Within transition-state theory on HSE06-D3(BJ)//r²SCAN+rVV10, the reaction HfCl4 → HfCl3* + Cl* (opening one of the surface's Si-O bonds) on α-cristobalite SiO2(101) at a coverage of 4.9 Cl nm⁻² (1.63 nm² cell, gas at 10 Pa) (remark: r2SCAN+rVV10 missed its lab check on sticking probabilities; the product can fall back, so it assumes a further step that takes 1 s) is found to have a log₁₀ of the net reaction rate per surface site (s⁻¹) at 150 °C, side reactions ignored of -30.4, a log₁₀ of the net reaction rate per surface site (s⁻¹) at 250 °C, side reactions ignored of -27.1, a log₁₀ of the net reaction rate per surface site (s⁻¹) at 350 °C, side reactions ignored of -24.8 and a log₁₀ of the net reaction rate per surface site (s⁻¹) at 450 °C, side reactions ignored of -23.2.